Task: estimate the r2SCAN result for an O atom (bonded to 1 Ga and 3 Zn; 3.10 Å from the defect) at interstitial H (charge -1; as a hydroxyl; nearest metals Zn at 2.3 Å, Zn at 2.4 Å, Ga at 3.0 Å, In at 3.0 Å and Zn at 3.0 Å) in a-InGaZnO4 (low density, 5.53 g/cc) (remark: not checked against measurements; a learned potential made the glass; metals trap two of the electrons, and in HSE06 such forms are almost never as stable as charge +1; includes a lasting rearrangement of the glass; without the cell's charged background, about 0.2 eV higher per unit of positive charge; with the core hole its sign may differ).
Answer: O 1s XPS binding energy shift (initial-state approximation) referenced to the mean of all O sites in the defect-free film -0.73 eV and change in the atom's initial-state O 1s binding energy on introducing the defect -0.01 eV

Q: What does RPBE ΔSCF on r²SCAN+rVV10 geometries give for an N atom (in C6H16NSi; bonded to 2 C and Si) of reacted SiH3(NiPr2) (split into C6H16NSi (on O) and H (on Mo)) on Mo(110) slab with a p(2×1) array of O adatoms in threefold-coordinated hollows (½ monolayer) (surface concentration Γ = 0.89 nm⁻²) (remark: its lab check passed, but had no case like this; other products may be lower; the hole is probably overscreened in this small cell)?
A: The EB(N 1s) (EF = 0, calibrated to one experimental line) is 398.41 eV.

Q: What does ωB97M-V//ωB97X-D3(BJ) give for the gas-phase dissociation TiF2(NMe2)2⁻ → TiF2(NMe2)⁻ + NMe2 (remark: not checked against measurements; a ground state's spin is unsure)?
A: The energy of dissociation at 0 K is 3.42 eV.

Task: estimate the r²SCAN-D4//PBE0-D3(BJ) result for the gas-phase reaction CH3CHCCCH2 → CH3CCCCH + H2 (remark: not checked against measurements).
Answer: molar reaction enthalpy at 298 K 147.4 kJ mol⁻¹

Task: estimate the RPBE on r²SCAN+rVV10 geometries result for a wurtzite ZnO(0001) capacitor with short-circuited Ir(111) electrodes (thickness = 8 cation planes, misfit strain applied to the fcc Ir electrodes, abrupt interfaces and a single domain assumed) (remark: the same calculation in r2SCAN+rVV10 missed its lab check; carriers spilled into the film in r2SCAN+rVV10, so barriers and fields reflect a pinned band edge, not the interface; includes any change in the interface's bonding).
Answer: change in electron Schottky barrier height on polarization reversal (P away from minus toward the electrode) -0.86 eV

Task: estimate the PBEsol result for randomly placed Si vacancies in NiSi2 in Fm-3m (2.9 per 100 lattice sites, or 4% of the Si sites).
Answer: density of states at the Fermi level 0.26 states/(eV atom)

Q: What does r2SCAN give for slip by 1/3[1-100] on (0001) in SiC in P63mc (6H polytype, in the glide set) (remark: not checked against measurements)?
A: The unstable SFE with out-of-plane relaxation only is 3104 mJ/m², the position of the unstable stacking fault as a fraction of the slip vector (normal relaxation only) is 0.5, the theoretical shear strength from the maximum slope of the γ-surface slip path, with relaxation only perpendicular to the slip plane is 55.60 GPa and the γ-surface energy at the full slip vector, atoms relaxed only perpendicular to the slip plane is 2.3 mJ/m².

Q: What does HSE06-D3(BJ)//r²SCAN+rVV10 give for the etch step (*O)3SiF + CHF3(g) → (*O)2SiF2 + *OCHF2 (CHF3 breaking the Si-O back bond) on noncrystalline SiO2 surface with 4.1 OH per 100 Å² (at the Si atom initially bonded to one F (1.58 Å) and three O (1.60, 1.61, 1.63 Å), 1.63 Å bond cleaved, 1.45 nm² surface cell) (remark: not checked against measurements; one patch of a glass that a learned potential made; one site of one small amorphous model; the reference surface relaxed to a lower form; the surface is metastable, as it has a lower form)?
A: The pre-reaction adsorption energy (negative = favorable) is -0.27 eV and the ΔE (separated reactants → product) is -1.33 eV.

Q: What does RPBE give for a single Cu adatom on Ir(110) (remark: the same calculation in r2SCAN+rVV10 missed its lab check on barriers)?
A: The lowest hopping diffusion barrier is 0.547 eV, the ΔE_hop, second easiest direction is 0.971 eV and the barrier for replacement of a surface-layer atom by the adatom (exchange process) is 1.229 eV.

Task: estimate the ωB97M-V without VV10//ωB97X-D3(BJ) result for gaseous GaF3(OMe2) (name: (dimethyl ether)trifluorogallium).
Answer: total dipole moment 5.91 D

Q: What does r²SCAN+rVV10 give for a surface Hf atom (bonded to 6 O, and to F of the adsorbate; 1.6 Å below the adsorbate-free surface's top heavy atom; one of 2 alike) beside intact adsorbed WF6 on hydroxylated (-111) surface of monoclinic HfO2 with 2.3 terminal and 2.3 bridging OH groups per nm² (surface concentration Γ = 0.76 nm⁻²)?
A: The Hf-O bond length (min) is 2.01 Å, the maximum Hf–O bond length is 2.26 Å and the length of the Hf-F bond to the adsorbed species is 2.09 Å.

Task: estimate the PBE0-D3(BJ)//ωB97X-D3(BJ) result for a reaction intermediate of WOCl4 + AlH3 → WH(O)Cl3 + AlH2Cl (ligand exchange, gas phase) (spin singlet, original and newly formed bonds coexisting) (remark: not checked against measurements).
Answer: relative enthalpy at 298 K (vs. separated reactants) -100.1 kJ mol⁻¹

Task: estimate the r²SCAN+rVV10 result for cubic (B1) Al0.75Sc0.25N with 6.25% Ca on the cation sublattice and 2.08% compensating vacancies on the N sublattice (zero pressure, one Al33Sc12Ca3N47 SQS) (remark: not checked against measurements).
Answer: a 4.230 Å

Task: estimate the scalar-relativistic Hartree-Fock result for the He–Zr pair (neutral atoms, isolated) (state: lowest found, energy reference: free atoms) (remark: not checked against measurements).
Answer: interaction energy at a separation of 1.3 Å 6.585 eV, interaction energy at a separation of 1.4 Å 4.278 eV, interaction energy at a separation of 1.5 Å 2.762 eV, interaction energy at a separation of 1.6 Å 1.782 eV, interaction energy at a separation of 1.8 Å 0.773 eV and interaction energy at a separation of 2 Å 0.388 eV

Task: estimate the optB88-vdW on rev-vdW-DF2 geometries result for an ordered monolayer of the carboxylic acid C12H24O3 (R-COOH → RCOO* + H*, R = 11-hydroxyundecyl, H* on a surface anion) on clean α-Al2O3(0001) surface (1-molecule cell, 5.11 molecules/nm²) (remark: not checked against measurements).
Answer: energy change per molecule on reaction of the gas with the uncoated surface (negative if energy is released) -3.57 eV

Q: What does PBE0-D3(BJ)/SMD//B3LYP-D4 with no outer waters give for the aqueous conversion of [Ce(C2H4NO2)(OH)(H2O)5]⁺ (distorted dodecahedral, doublet, ligand bound by 1 amine N and 1 carboxyl O) to [Ce(C2H4NO2)(OH)(H2O)3]⁺ (octahedral, doublet, ligand bound by 1 amine N and 1 carboxyl O) (balanced by liquid water; ligand, in any protonation state: glycinate) (remark: not checked against measurements)?
A: The standard-state Gibbs free energy change (25 °C) is -3.8 kJ mol⁻¹.

Q: What does r²SCAN+rVV10 give for a surface Si atom (bonded to Cl and 2 Si, and to O of the adsorbate; 1.9 Å below the adsorbate-free surface's top heavy atom) beside reacted HCOOH (inserted into a surface Si-Si bond) on Cl-terminated Si(100)-(2×1) (one Cl per dimer atom) (surface concentration Γ = 0.85 nm⁻²) (remark: other products may be lower)?
A: The d_Si-Cl is 2.05 Å, the length of the shortest silicon–silicon bond is 2.33 Å, the longest Si-Si bond distance is 2.36 Å and the length of the Si-O bond to the adsorbed species is 1.65 Å.

Q: What does r²SCAN-D4//ωB97X-D3(BJ) give for the gas-phase dissociative ionization e⁻ + GeMe3(Me-amd) → GeMe2(Me-amd) + CH3⁺ + 2 e⁻ (Me-amd: N,N'-dimethylacetamidinato) (remark: not checked against measurements)?
A: The thermodynamic threshold (T = 0 K) is 13.25 eV.

Task: estimate the r2SCAN result for an extra Ru atom in amorphous Hf2Si2O5N2 (charge -1, mean over cells' lowest sites) (remark: this method missed its lab check; a learned potential made the glass).
Answer: nearest-neighbour distance from Ru 2.15 Å

Q: What does LAK on r²SCAN geometries give for a Ga atom (bonded to 6 O; 2.38 Å from the defect) at interstitial H (charge -1; as a hydroxyl; nearest metals Ga at 2.3 Å, Ga at 2.4 Å, In at 2.6 Å, Ga at 2.8 Å and Ga at 3.0 Å) in amorphous In-Ga oxide (In:Ga = 1:5) (remark: such values missed their lab check; a learned potential made the glass; metals trap two of the electrons, and in HSE06 such forms are almost never as stable as charge +1)?
A: The ⁷¹Ga quadrupolar coupling constant C_Q is 10.6 MHz.

Q: What does PBE0-D3(BJ) give for the gas-phase reaction Sn(hfac)2 + H2O → Sn(OH)(hfac) + Hhfac (hfac: hexafluoroacetylacetonato) (remark: not checked against measurements)?
A: The enthalpy change of the reaction at 298 K is 55.1 kJ mol⁻¹ and the entropy change of the reaction at 298 K and 1 bar is 53 J/(mol K).

Q: What does a collision-limit estimate on PBE0-D3(BJ) give for the gas-phase reaction Te(iBu)Cl → TeCl + iBu (remark: not checked against measurements; spin-orbit coupling is treated only roughly)?
A: The log10 of the upper limit to the high-pressure-limit rate constant (s⁻¹) at 200 °C is -5.1, the log10 of the upper limit to the high-pressure-limit rate constant (s⁻¹) at 300 °C is -0.9 and the log10 of the upper limit to the high-pressure-limit rate constant (s⁻¹) at 400 °C is 2.1.

Task: estimate the r2SCAN result for Be diffusing interstitially in monoclinic ZrO2 (path: the lowest for long-range travel along one line, charge +2) (remark: energies and stresses disagree on it; not checked against measurements).
Answer: migration volume (positive if pressure raises the barrier) 4.1 Å³

Q: What does r²SCAN+rVV10 give for Ru3 cluster adsorbed on clean TiC(100) (remark: this method missed its lab check; reactions weren't searched for, so a lower one may exist)?
A: The energy of the configuration with broken surface bonds relative to the lowest-energy intact one is -0.52 eV.

Task: estimate the rev-vdW-DF2 result for substitutional Ta at the Co site 0.2 Å below the Al/Co-terminated CoAl(110) surface (remark: this method missed its lab check on pure metals; reference state: run without spin, though it may be magnetic).
Answer: E_segr from a like site at 4.1 Å depth to this site (negative if exothermic) -1.34 eV

Q: What does HISS give for interstitial hydrogen in amorphous Ga2O3 (180-atom supercell, sample 2) (remark: a learned potential made the glass; the activation energy is too high, to judge by measurements)?
A: The migration energy for long-range transport measured from the global-minimum site, charge state +1 is 1.26 eV.

Q: What does r2SCAN give for an O atom (neighbours Zn at 1.91 Å (which has 4 O), Zn at 2.00 Å (4 O), In at 2.15 Å (5 O), In at 2.27 Å (4 O); 2.49 Å from the defect) at an O vacancy holding one H (charge 0; as H on metal; the missing O was bonded to 1 In and 3 Zn; nearest metals In at 1.9 Å, Zn at 1.9 Å, In at 2.4 Å, In at 2.6 Å and Zn at 3.2 Å) in non-crystalline In-Zn oxide of metal composition In:Zn = 1:2 (remark: a learned potential made the glass; it may ionize in a larger cell; this form is never the stable one in HSE06)?
A: The s-like net spin within the atom's PAW radius is 0.007 electrons and the p-projected spin density integrated over the atomic PAW sphere is 0.068 electrons.

Q: What does rev-vdW-DF2 give for Si/Ta(110) (Si coverage 1.6 atoms/nm², lowest-energy site) (remark: this method missed its lab check on pure metals)?
A: The adsorption energy (Si taken from solid Si, negative if exothermic) is -0.61 eV.

Q: What does optB88-vdW//r²SCAN+rVV10 give for the reaction [C4H10O3P]* + Ru(PhEt)(Et-chd) → [C4H10O3P]Ru(PhEt)* + Et-chd (Ru(PhEt)(Et-chd) = (1-ethyl-1,4-cyclohexadiene)(ethylbenzene)ruthenium) at a full inhibitor layer of butylphosphonic acid (bound by BuPO3H2 → PC4H10O3* + ½ H2; 5.6 per nm²) on clean TiN(100) (1.78 nm² surface unit cell) (remark: not checked against measurements; from a constrained structure, not a true saddle)?
A: The energy of the transition state with respect to the separated reactants is 8.25 eV.

Q: What does transition-state theory on HSE06-D3(BJ)//r²SCAN+rVV10 give for HfCl4 adsorbed on a full inhibitor layer of aniline (bound by aniline + OH* → C6H6N* + H2O; 3.9 per nm²) on non-crystalline Ta2O5 with 4.7 surface OH groups per square nanometer (lateral cell area 1.27 nm², under 10 Pa of gas) (remark: not checked against measurements; one patch of a glass that a learned potential made; the slab has a lower form; with estimated vibrations)?
A: The log10 θeq of the intact molecule at 250 °C, neglecting reactions is -6.3.

Task: estimate the r2SCAN result for an In atom (bonded to 5 O; 2.99 Å from the defect) at interstitial H (charge +1; as a hydroxyl; nearest metals In at 2.6 Å, In at 2.8 Å, In at 2.9 Å, In at 3.0 Å and Ga at 3.1 Å) in amorphous indium gallium zinc oxide with an atomic ratio of In:Ga:Zn = 2:2:1 (remark: not checked against measurements; a learned potential made the glass; without the cell's charged background, about 0.2 eV higher per unit of positive charge; with the core hole its sign may differ).
Answer: In 1s XPS binding energy shift (initial-state approximation) referenced to the mean of all In sites in the defect-free film 0.41 eV and change in the atom's initial-state In 1s binding energy on introducing the defect 0.32 eV

Task: estimate the LAK on r²SCAN geometries result for a Ga atom (bonded to 5 O at 1.85 to 2.07 Å) in non-crystalline In-Ga oxide of metal composition In:Ga = 1:1 (defect-free quenched configuration #1) (remark: such values missed their lab check; a learned potential made the glass; the sign means little, as η is near 1).
Answer: ⁷¹Ga quadrupolar coupling constant C_Q -18.1 MHz